γ-In2S3 [P-3m1] | PBE+D3(BJ) | lowest q = 0 optical phonon frequency ν_opt (minus sign if imaginary) -90.34 cm⁻¹
tetragonal Cs2ClBr [P4/mmm, No. 123], (001)-plane biaxial strain: +3.6% | r²SCAN | lowest q = 0 optical phonon frequency ν_opt (minus sign if imaginary) 31.65 cm⁻¹
SiSn [P63mc] | MACE-MPA-0 (machine-learned potential) | lowest q = 0 optical phonon frequency ν_opt (minus sign if imaginary) 67.31 cm⁻¹
epsilon-indium monoselenide, (0001)-plane biaxial strain: -2.4% | LDA | lowest q = 0 optical phonon frequency ν_opt (minus sign if imaginary) 16.55 cm⁻¹
tetragonal Cs2HgF4 [I4/mmm, No. 139], +3% biaxial strain in (001), no Poisson relaxation | LDA | lowest q = 0 optical phonon frequency ν_opt (minus sign if imaginary) 33.46 cm⁻¹ | average electronic part of the relative permittivity 2.787
δ′-niobium nitride, (0001)-plane biaxial strain: +3% | PBEsol | lowest q = 0 optical phonon frequency ν_opt (minus sign if imaginary) 143.4 cm⁻¹
orthorhombic Sn2Cd2Se3Te [Pmmm, No. 47] | PET-OMat-S (machine-learned potential) | lowest q = 0 optical phonon frequency ν_opt (minus sign if imaginary) -38.39 cm⁻¹
rhombohedral cadmium metastannate [R32, No. 155], (0001)-plane biaxial strain: -1.5% | r²SCAN | lowest q = 0 optical phonon frequency ν_opt (minus sign if imaginary) 85.76 cm⁻¹
Pb2CuHgO4 [P4/mmm] | PET-OMat-S (machine-learned potential) | lowest q = 0 optical phonon frequency ν_opt (minus sign if imaginary) -74.18 cm⁻¹
anatase (titanium dioxide), +4.5% shear, axes [110] and [001] | PBEsol (remark: doubtful: the differences between the cells may be largely numerical noise or rounding) | lowest q = 0 optical phonon frequency ν_opt (minus sign if imaginary) 139.4 cm⁻¹
hexagonal HgBe2S3 [P63mc, No. 186] | MACE-MPA-0 (machine-learned potential) | lowest q = 0 optical phonon frequency ν_opt (minus sign if imaginary) 27.35 cm⁻¹
tetragonal HfSiS [P4/nmm, No. 129], under 6 GPa pressure | PBEsol | lowest q = 0 optical phonon frequency ν_opt (minus sign if imaginary) 106.9 cm⁻¹
Ta2O5 [Cmmm], -1.5% uniaxial strain along [100] | PBE | lowest q = 0 optical phonon frequency ν_opt (minus sign if imaginary) -30.56 cm⁻¹ | average electronic part of the relative permittivity 5.435 | orientationally averaged refractive index in the long-wavelength limit 2.331; vs measured: unstrained Ta2O5 (phase not stated): electronic permittivity = 4.84 (refractive index squared), refractive index = 2.24 (single crystal, at 514.5 nm)
rhombohedral alane [R-3c, No. 167], (0001)-plane biaxial strain: -0.8% | PBE | lowest q = 0 optical phonon frequency ν_opt (minus sign if imaginary) 307.1 cm⁻¹
HfNbO4 [I41md] | SevenNet-l3i5 (machine-learned potential) | lowest q = 0 optical phonon frequency ν_opt (minus sign if imaginary) 67.73 cm⁻¹
RbYS2 [R-3m] | r²SCAN | lowest q = 0 optical phonon frequency ν_opt (minus sign if imaginary) 78.07 cm⁻¹